First-principles data

KLaZr2O6 (space group P4/mmm)
functional: DFT (PBE)
remark: doubtful
electron effective mass: 0.62 mₑ

InGa2Al2N5 (space group Cm)
functional: DFT-LDA
electron effective mass: 0.22 mₑ

LiScF4 (space group R-3m)
functional: LAK
remark: doubtful
electron effective mass: 7.30 mₑ

WSTe (space group Cm), uniaxial strain ∥ [100]: -1.6%
functional: DFT-LDA
remark: doubtful
electron effective mass: 0.54 mₑ

Ga2AlSb3 (space group P3m1)
functional: PBEsol+D3
electron effective mass: 0.03 mₑ

BaTiO3 (space group Amm2), +4.5% uniaxial strain along [100]
functional: DFT-LDA
electron effective mass: 0.90 mₑ
experimental value: unstrained BaTiO3 (P4mm): electron mass = 6.5 m_e

TaMo2ReS8 (space group Imm2)
functional: PBE+D3(BJ)
electron effective mass: 0.76 mₑ

Ba3SrO2Br4 (space group Cm), lattice fixed to that of Ba3SrO2I4
functional: DFT (PBE)
electron effective mass: 0.39 mₑ

SrGeCrNbO6 (space group F-43m)
functional: DFT (PBE)
electron effective mass: 0.40 mₑ

YLaSi2O7 (space group C2)
functional: DFT (PBEsol)
electron effective mass: 0.55 mₑ

GaAlBN3 (space group Cm), pressure: 8 GPa
functional: r2SCAN+D3(BJ)
electron effective mass: 0.60 mₑ

GeSi5C6 (space group P3m1), uniaxial strain ∥ [11-20]: -1.5%
functional: GFN1-xTB (tight binding)
electron effective mass: 0.66 mₑ

Ca5As3H (space group P63/mcm), +2% (0001) biaxial strain
functional: GLLB-SC
electron effective mass: 1.05 mₑ

NiZrO3 (space group R3c)
functional: mBJ
electron effective mass: 2.33 mₑ

t-tellurium
functional: r2SCAN+D3(BJ)-ATM
electron effective mass: 0.07 mₑ
experimental value: electron mass = 0.08 m_e (density-of-states)

Zn3P2O8 (space group C2/c), -2.4% uniaxial strain along [001]
functional: DFT (PBE)
electron effective mass: 0.44 mₑ

TiGeN2O (space group Cc), +1.5% [001]/[100] shear strain
functional: DFT (PBE)
remark: doubtful
electron effective mass: 2.04 mₑ

YGaAlN3 (space group Cm), uniaxial strain ∥ [100]: +1.5%
functional: mBJ
electron effective mass: 0.79 mₑ

KLiH2Se2 (space group P-4m2)
functional: DFT (PBEsol)
electron effective mass: 0.37 mₑ

Cd3ZnSe4 (space group P21), +1.5% uniaxial strain along [001], other dimensions held
functional: DFT (PBE)
electron effective mass: 0.07 mₑ

ordered Ge0.5Si0.5O2 (space group P63), pressure: 3 GPa
functional: DFT (r2SCAN)
electron effective mass: 0.53 mₑ

InGa5N6 (space group P3m1)
functional: DFT (r2SCAN)
electron effective mass: 0.16 mₑ

Hf2PtNiGe2 (space group P-4m2)
functional: DFT (PBE)
remark: doubtful: the gap is so narrow that the bands may be inverted
electron effective mass: 0.67 mₑ

titanium dioxide(B) (space group C2/m), uniaxial strain ∥ [001]: +2.4%
functional: DFT (PBE)
electron effective mass: 1.80 mₑ
experimental value: unstrained TiO2 (anatase, I41/amd): electron mass = 1 m_e (approximate)

Ba2LaTaO6 (space group C2/m), +1% biaxial strain in the (001) plane
functional: DFT (PBEsol)
remark: doubtful
electron effective mass: 0.75 mₑ

CsMgF3 (space group Pm-3m), +3% uniaxial strain along [111]
functional: WC
electron effective mass: 0.43 mₑ

CdInGaS4 (space group P222)
functional: DFT (PBEsol)
electron effective mass: 0.19 mₑ

rhombohedral KNbO3 (space group R3m), +0.5% uniaxial strain along [11-20]
functional: DFT (r2SCAN)
electron effective mass: 0.72 mₑ

double perovskite Cs2CuBiCl6 (space group Fm-3m), at 4 GPa
functional: DFT (PBEsol)
electron effective mass: 0.38 mₑ

In2GaAlN4 (space group Pm), uniaxial strain ∥ [010]: +1%
functional: GLLB-SC
electron effective mass: 0.15 mₑ

MgCdZn2O4 (space group P-42m)
functional: DFT (PBEsol)
electron effective mass: 0.16 mₑ

SnGeSi10 (space group Cm), -2% biaxial strain in the (100) plane
functional: GLLB-SC
remark: doubtful
electron effective mass: 0.32 mₑ